Simulation summary

According to DFT-PBE, NiCoRu (P2₁/m) has a total magnetic moment per atom of 0.5 Bohr magnetons per atom.